Computed values

| formula | space group | case | method | result |
|---|---|---|---|---|
| Cu2Ta4O11 | C2/c, no. 15 | - | r2SCAN | volume 12.3 Å^3/atom |
| Ti24Al8C32N | Cm | no spin | r2SCAN | calculated density 4.51 g/cm^3; atomisation energy per atom 6.57 eV per atom; total density of states (TDOS) at E_F 0.177 per eV per atom |
| m-gallium(II) telluride | - | Cl_i | the study of a defect (r2SCAN+rVV10, against HSE06's band edges) | defect formation enthalpy at mid-gap E_F under the growth conditions most favourable to the defect 1.71 eV; interstitial E_f at E_F = E_g/2 (elemental chemical potential) -0.20 eV |
| Zr3AsN | Cmcm, no. 63 | (131)-oriented surface | r2SCAN | workfunction 3.48 eV |